Simulation summary

| formula | space group | case | functional | result |
|---|---|---|---|---|
| LuOCl (lutetium oxide chloride) | No. 129 | - | r²SCAN | density 7.23 g/cm³; cohesive energy 6.14 eV/atom |
| Cs2KMoCl6 | Fm-3m | - | r²SCAN+U+rVV10 | energy of formation -1.96 eV per atom |
| lithium manganese nitride (Li2MnN2) | No. 82 | element: Mn | r²SCAN+U+V (U and V by linear response) | largest moment of an atom by r2SCAN+U+V 3.32 μB |
| chalcopyrite lithium aluminum ditelluride | - | - | HSEsol | volume 29.2 Å³ per atom |
| Hf5Ni2Bi intermetallic | No. 140 | - | r²SCAN | density 12.70 g/cm³; energy above competing phases 62 meV/atom; cohesive energy 5.72 eV/atom; states at Fermi level 0.61 per eV per atom |
| paramelaconite (Cu4O3) | - | - | r²SCAN | energy of formation -0.65 eV per atom |
| Ta3NbO8 | C2 | - | r²SCAN | energy of formation -2.87 eV per atom |
| Ba2P7Br | No. 11 | - | r²SCAN | energy of formation -0.94 eV per atom |